First-principles data

Calculations on Cl substituting for Al at the Σ5 (210)[001] symmetric tilt grain boundary in L12 Al3Sc (0.89 solute atoms per nm²) with r2SCAN meta-GGA (remark: not checked against measurements) yield an energy of segregation from the same kind of site in bulk Al3Sc to the most stable site (negative if bound) of -1.52 eV.